At the r²SCAN level, a Ga atom (bonded to 5 O; 3.78 Å from the defect) at an O vacancy holding two H (charge 0; as two H on metals; the missing O was bonded to 2 Ga and 1 Zn; nearest metals Ga at 1.9 Å, Zn at 2.1 Å, Ga at 2.5 Å, Ga at 3.1 Å and Zn at 3.4 Å) in glassy InGaZnO4 (remark: not checked against measurements; a learned potential made the glass; with the core hole its sign may differ) shows an initial-state Ga 1s binding-energy shift (relative to its element's mean in the defect-free film) of 0.12 eV and an initial-state Ga 1s binding-energy shift (relative to the same atom without the defect) of -0.02 eV.

At the ωB97M-V//r2SCAN+rVV10 level, the reaction Mg* + 2 HCl(g) + PMe3(g) → Mg vacancy holding 2 H + MgCl2(PMe3)(g) at a top Mg atom (originally bonded to 5 O) on bare MgO(100) (1.41 nm² cell) (remark: not checked against measurements) shows an overall reaction energy per atom removed of -0.01 eV.

At the ωB97M-V//ωB97X-D3(BJ) level, the SH⁻ + Al DEA channel of gaseous Al(SH) (remark: not checked against measurements) shows a thermochemical threshold energy at 0 K of 1.71 eV.

According to rev-vdW-DF2//r2SCAN+rVV10, the reaction [CH3O3S]* + MoCl5 → Cl* + [CH3O3S]MoCl4 at a full inhibitor layer of methanesulfonic acid (bound by MeSO3H + OH* → CH3SO3* + H2O; 3.4 per nm²) on amorphous SiO2 with 4.1 OH per nm² (1.45 nm² cell) (remark: not checked against measurements; one patch of a glass that a learned potential made; the slab has a lower form) has a reaction energy (from the separated reactants to the adsorbed products) of -0.40 eV and a reaction energy (from the separated reactants to the separated products) of 0.32 eV.

According to r2SCAN+rVV10, an O atom (bonded to H and C, and to Hf of the surface; donating an H bond to O) of intact adsorbed BuOH on amorphous HfO2 with 6.7 OH per nm² (coverage 0.84 per nm²) (remark: one small patch, and a learned potential made the glass) has a bond length O-H of 1.00 Å, a bond length O-C of 1.43 Å, a bond length O-Hf (to the surface) of 2.26 Å, a hydrogen-bond length from H to its acceptor (donated to O) of 1.67 Å and a height above the adsorbate-free surface's top heavy atom of -0.9 Å.

According to r²SCAN, Au incorporated on the Si sublattice in beta-Si3N4 in No. 176 (minimum-energy configuration at every charge state) (remark: the supercell may bias an open shell's anisotropy; not checked against measurements) has a slope of the formation energy with tensile biaxial strain in the (001) plane (charge -2, Fermi level at the valence band top) of -338 meV/%, a slope of the formation energy with tensile strain under uniaxial stress along [100] (charge -2, Fermi level at the valence band top, minimum over orientations) of -195 meV/% and a slope of the formation energy with tensile strain under uniaxial stress along [100] (charge -2, Fermi level at the valence band top, maximum over orientations) of 8 meV/%.

According to r2SCAN+rVV10, a C atom (in C9H24HfN3; bonded to 2 H, N and C; one of 3 alike) of the adsorbed product of the step N-H* + Hf(NEtMe)4 → N-Hf(NEtMe)3* + HNEtMe on Si(100)-2×1 surface saturated with H–Si–Si–NH2 dimers, all oriented the same way within a row (θ = 0.85 nm⁻²) (remark: the product may have lower forms) has a shortest bond length C-H of 1.10 Å, a longest bond length C-H of 1.11 Å, a bond length C-N of 1.46 Å, a bond length C-C of 1.53 Å and a height above the adsorbate-free surface's top heavy atom of 2.2 Å.

At the r²SCAN level, a-HfO2/a-In2O3 interface with a nearby oxygen vacancy (2.4 Å into the a-In2O3 from interface 1) (remark: one site in one model; shallow levels aren't counted; a lower structure may be missing) shows a stable charge across the gap of amorphous In2O3 of 2 e.

According to rev-vdW-DF2, MoH2(cyclo[CCHCHCHCH])Cp adsorbed on Mo(110) (remark: this method missed its lab check) has a formation energy (against Mo(s), CH4(g) and H2(g)) of 7.14 eV.

At the ωB97M-V/SMD//B3LYP-D4 with 12 explicit outer waters level, [Cu(CH4N2O)(H2O)2]⁺(aq) (T-shaped, singlet, ligand bound by 1 carbonyl O; ligand, in any protonation state: urea) shows a total intrinsic atomic orbital charge on the outer waters of 0.26 e.

At the ωB97X-D3(BJ) level, gaseous MoCl2I (name: dichloroiodomolybdenum) shows a zero-point energy of 0.084 eV.

According to ωB97X-D3(BJ), the post-reaction complex in the gas-phase reaction of NH3 with Si(OCH3)(OSiH3)3 to give CH3OH and Si(NH2)(OSiH3)3 (singlet; second reactant: a molecular model of a methoxy group; surface modeled: silica) has a Si-N distance (bond that the reaction forms) of 1.73 Å and a Si-N Mayer bond order (bond that the reaction forms) of 1.20.

At the rev-vdW-DF2//r2SCAN+rVV10 level, the reaction H2O(g) → OH* + H* (dissociative adsorption; OH goes to the Ga atom and H to the N atom) at two bonded surface atoms (bare Ga and bare N) on clean GaN(11-20) (1.14 nm² cell) (remark: r2SCAN+rVV10 missed its lab check on barriers) shows an activation barrier (from the adsorbed state) of 1.10 eV, a transition-state energy (relative to the separated reactants) of -0.32 eV and a reverse barrier of 1.17 eV.

According to r2SCAN+rVV10, polar orthorhombic (Pca21) Hf0.5Zr0.5O2 with Sn on 6.25% of the cation sites ((001) film at 0% biaxial strain, one quasi-random Hf15Zr15Sn2O64 cell) has an effective coordination number of O of 3.4 and a mean bond length of O of 2.136 Å.

At the transition-state theory on optB88-vdW//r2SCAN+rVV10 level, the reaction C4H10O3P* → C4H9* + HO3P* at a full inhibitor layer of butylphosphonic acid (bound by BuPO3H2 → PC4H10O3* + ½ H2; 5.4 per nm²) on pristine Cu(111) (1.48 nm² supercell) (remark: r2SCAN+rVV10 missed its lab check on layers' densities and losses; a higher saddle may lie on the way; a surface atom is also pulled from its site; other bonds change too; with estimated vibrations) shows a log10 of the rate constant of the forward reaction in s⁻¹ (250 °C) of -11.5.

At the r2SCAN-D4//ωB97X-D3(BJ) level, the gas-phase ion-pair formation e⁻ + RuCpMe(CO)2 → RuCpMe(CO)⁻ + CO⁺ + e⁻ (remark: not checked against measurements) shows a thermochemical threshold energy at 0 K of 14.80 eV.

According to LAK, interstitial H in a stack of orthorhombic Hf0.5Zr0.5O2 between TiN(111) electrodes (1.8 Å from the electrode's outer plane at interface 1, 6.3×10¹³ per cm²) (remark: one site in one model) has a number of Bader electrons that the electrode gains from the defect of 0.16 and a Bader charge of the H atom of -0.71 e.

At the RPBE level, the coincidence interface of W(001) with TiN(001) (8:9 surface unit cells, twist angle 45°, in-plane strain in TiN of -0.2% and -0.2%) (remark: the same calculation in r2SCAN missed its lab check; an idealized interface; a lower structure may exist) shows a work of adhesion of 1.86 J/m² and a work of separation (each face keeping its interfacial atoms) of 1.91 J/m².

According to ωB97M(2)//ωB97M-V, the gas-phase reaction Sc(NEtMe)3 + H2O → Sc(NEtMe)2(OH) + HNEtMe (remark: not checked against measurements; the saddle lies below the separated products; the reactants first form a complex; the barrier from the reactants' complex may be much higher) has an activation enthalpy at 298 K (one step, from separated reactants) of -88.8 kJ/mol.

At the r2SCAN-D4//PBE0-D3(BJ) level, gaseous RuHF4 shows an energy of the broken-symmetry doublet relative to the quartet of 52.8 kJ/mol.

At the PBEsol level, interstitial W diffusion in A-type La2O3 (path: the lowest for long-range travel within one plane, charge +2) (remark: not checked against measurements) shows a migration barrier of 2.77 eV, a migration volume (positive if pressure raises the barrier) of 27.5 Å³, a slope of the migration barrier with tensile biaxial strain in the (001) plane of 32 meV/%, a slope of the migration barrier with tensile strain under uniaxial stress along [100] (minimum over orientations) of -115 meV/% and a slope of the migration barrier with tensile strain under uniaxial stress along [100] (maximum over orientations) of 78 meV/%.

At the ωB97M-V//r2SCAN+rVV10 level, Zr(MeCp)2Me(OMe) adsorbed on hydroxylated α-Al2O3(0001), with 15.3 bridging OH per nm² (coverage 0.73 per nm², intact) (remark: not checked against measurements) shows an adsorption energy (negative if bound) of -1.12 eV.

At the transition-state theory on RPBE//r2SCAN+rVV10 level, the reaction O-GaMe2* + H2O → O-GaMe(OH)* + CH4 (co-reactant's ligand exchange; following O-H* + GaMe3 → O-GaMe2* + CH4; the grafted Ga is bonded to one O and one OH of the surface) on hydroxylated bixbyite In2O3(111) (3.4 bridging OH nm⁻²) (1.78 nm² surface cell) (remark: r2SCAN+rVV10 missed its lab check on barriers; the barrier may be largely the molecule's release from another site) shows a log10 of the rate constant of crossing the barrier in s⁻¹ (from the adsorbed state, 400 °C) of 6.6.

According to optB88-vdW//rev-vdW-DF2, the reaction CH2C(C)CH2* → CH2CC* + CH2* on Mo/N-terminated β-Mo2N(001) (remark: not checked against measurements; the program warned about an electronic state) has a reaction energy (each species adsorbed separately) of 0.38 eV.

According to r2SCAN+rVV10 on rescaled PBEsol geometries, the step along [1-11] on the (110) surface of WSi2 (C11b structure, unreconstructed, one layer high, from the vicinal (3 2 -1) surface with terraces 9.8 Å wide, lowest-energy edge termination in PBEsol at midway chemical potentials, whose least coordinated atom is Si with 5 neighbours, stoichiometric) (remark: this method missed its lab check) has a step formation energy per period of 386 meV and a step formation energy per length of 85.5 meV/Å.

According to LC-ωPBE-D3(BJ)/SMD//B3LYP-D4, the aqueous cleavage of the Si-O bond of Si-OH at a corner of the cube Si8O12, whose other corners bear H (a cluster model of SiO2) by HF with H3O⁺ (with 3 extra water molecules treated explicitly, 1 mol L⁻¹ preassembled etchant, via an associative pathway) (remark: this method missed its lab check; the change with temperature is unreliable) has a log10 of the Eyring rate per bond in s⁻¹ (80 °C, 1 mol/L of preassociated etchant) of 0.6.

At the r2SCAN-D4//PBE0-D3(BJ) level, the gas-phase reaction As(OEt)3 + NH3 → As(NH2)(OEt)2 + EtOH (remark: not checked against measurements; the barrier from the reactants' complex may be much higher) shows an activation enthalpy at 298 K (one step, from separated reactants) of 76.3 kJ/mol.

At the r2SCAN-D4//ωB97X-D3(BJ) level, the gas-phase dissociative ionization e⁻ + SrCp → Sr + Cp⁺ + 2 e⁻ (remark: not checked against measurements) shows a thermochemical threshold energy at 0 K of 11.40 eV.

According to LAK on r2SCAN geometries, an O vacancy holding one H (charge 0; as H on metal; the missing O was bonded to 2 Ga and 1 Zn; nearest metals Zn at 1.6 Å, Ga at 1.8 Å, Zn at 3.0 Å, Ga at 3.0 Å and Zn at 3.4 Å) in Ga-Zn-O in the amorphous phase (Ga:Zn at. ratio 1:2) (remark: not checked against measurements; a learned potential made the glass; this form is never the stable one in HSE06) has a standard deviation of the whole ESR pattern from In, Ga and H hyperfine splittings of 43.9 mT, a standard deviation of the whole ESR pattern from In, Ga and H hyperfine splittings (without the nucleus that adds most) of 1.1 mT and a participation ratio of the spin (as a share of a cell of about 160 atoms) of 0.051.

According to r2SCAN-D4//ωB97X-D3(BJ), the gas-phase dissociative electron attachment e⁻ + ZnEt(NEtMe) → Zn(NEtMe) + C2H5⁻ (remark: not checked against measurements) has a thermochemical threshold energy at 0 K of 3.20 eV.

According to scalar-relativistic r2SCAN, the isolated neutral Ti–Bi diatomic system (lowest state found, head-on (180° c.m. scattering), c.m. energies) (remark: not checked against measurements; r2SCAN's free Ti atom has a configuration that isn't the lowest in CCSD(T); lacks spin-orbit coupling, which matters here) has a distance of closest approach (at 1 eV) of 2.058 Å, a distance of closest approach (at 3 eV) of 1.943 Å, a distance of closest approach (at 10 eV) of 1.728 Å, a distance of closest approach (at 30 eV) of 1.479 Å and a distance of closest approach (at 100 eV) of 1.177 Å.

At the r²SCAN level, yttrium-doped wurtzite Al0.67Sc0.33N (8.33% of cation sites) (biaxially strained (-2%) (0001) film, single Al28Sc16Y4N48 SQS, coherent polarization reversal through the layered hexagonal phase) (remark: the same calculation in r2SCAN+rVV10 missed its lab check; real films switch at far lower fields) shows an intrinsic coercive field from the path's steepest slope (forward) of 36.8 MV/cm and an intrinsic coercive field from the path's steepest slope (backward) of 35.6 MV/cm.